Computed values

| formula | case | method | remark | C 1s core-electron binding energy shift (ΔCEBE) relative to C bound to 3 H and C in an isolated AcOH molecule [eV] |
|---|---|---|---|---|
| dehydrated amorphous SiO2 with strained, exposed Si sites and 1.4 free OH/nm² | C atom (in C2H3O2; bonded to 3 H and C) of reacted acetic acid (split into C2H3O2 (on Si) and H (on O)), adsorption density 0.69 nm⁻² | HSE06 ΔSCF on r²SCAN+rVV10 geometries | not checked against measurements; one small patch, and a learned potential made the glass; the surface is metastable, as it has a lower form; other products may be lower | 0.02 |